First-principles data

Task: estimate the DFT-PBE result for a neutral missing germanium atom in GeSi2N4 (Cc) (supercell of 28 atoms).
Answer: computed width of the largest electronic gap close to E_F 2.471 eV and computed occupied-unoccupied gap 0.000 eV

Task: estimate the DFT-PBEsol result for F substituting for C in a sheet of C (under +3.2% of biaxial strain in its plane, 1 in 32) (remark: doubtful).
Answer: vacuum work function 4.75 eV

Q: What does MACE-MPA-0 (machine-learned potential) give for the (110) surface of CaSO4 (F-43m) (6.0 Å film)?
A: The specific surface energy is 0.18 J m⁻².

Task: estimate the DFT-r2SCAN result for B substituting for Si (site 2 of 5) in Pb3Si5 (Pmm2) (1 in 20).
Answer: lattice constant a 3.971 angstrom, unit-cell edge length b 4.217 angstrom, unit cell dimension c 12.47 angstrom, avg. dopant–NN distance (4 neighbors) 2.229 angstrom and ΔV/V (per-atom volumes) -2.805 %

Task: estimate the PBE+D3(BJ) result for a neutral Pt vacancy (next to 2 S and 4 Se) in TiPt3SSe7 (Pm) (24-atom cell, from the pure elements).
Answer: formation enthalpy 3.02 eV

Q: What does PBE+D3(BJ) give for an ultrathin sheet of BiTeI (P3m1) (layer count 2)?
A: The effective mass of electrons is 0.30 m₀.

Task: estimate the r2SCAN+rVV10 result for an ultrathin sheet of BiSbTe3 (R3m) (1 layer thick) (remark: doubtful: it includes the strain energy of another functional's geometry).
Answer: energy of cleavage 0.27 J m⁻²

Q: What does DFT-r2SCAN give for a (110) slab of chalcopyrite MgSiP2 (d_slab = 4.1 Å)?
A: The electron affinity (EA) is 4.17 eV.

Task: estimate the HSE06@PBE result for a neutral Cd-on-Zn antisite in MgCdZnO3 (P3m1) (24-atom cell).
Answer: computed width of the largest electronic gap close to E_F 2.422 eV and computed occupied-unoccupied gap 2.422 eV

Task: estimate the DFT-PBE result for Ge2SiN4 (R3m).
Answer: lattice constant a 5.757 angstrom, unit cell dimension c 14.09 angstrom, mass density 5.651 g/cm3, ⟨d_NN⟩ 1.882 angstrom and average distance between Si and its 4 nearest neighbours 1.874 angstrom

Q: What does DFT-PBEsol give for a (010) slab of Mg5ZnO6 (Cmmm) (d_slab = 19.0 Å)?
A: The electron affinity (EA) is 1.91 eV.

Task: estimate the PET-OMat-S (machine-learned potential) result for the (11-20) surface of HfZrN2 (P-6m2) (4.7 Å film).
Answer: specific surface energy 2.00 J m⁻²